Calculated properties

Within DFT (r2SCAN), Ca4Rh2NiPdZn2 (space group Cm, monoclinic) is found to have a mean Pd–neighbor distance (10 nearest neighbors) of 2.892 Å and a mean Ni–neighbor distance (10 nearest neighbors) of 2.846 Å.
Sc4PdAu3Ag4 (space group Imm2, orthorhombic) was studied in DFT (r2SCAN), where its mean Pd–neighbor distance (10 nearest neighbors) equals 2.882 Å.